At the r2SCAN meta-GGA level, lithium indium antimonide (LiInSb₂) (space group P-42₁m, No. 113) shows a magnetic moment per atom of 0.00 μ_B/atom.

At the r2SCAN meta-GGA level, titanium indium oxide (Ti₃InO) (space group Pm-3m, No. 221) (remark: the magnetic order is undecided) shows a magnetic moment per atom of 0.62 μ_B/atom.

At the rev-vdW-DF2 level, Sb₂As₂Te₅S (space group R3m, No. 160) shows a magnetic moment per atom of 0.00 μ_B/atom.

According to r2SCAN meta-GGA, TaMo2 (space group I4/mmm) has a magnetic moment per atom of 0.00 μ_B/atom.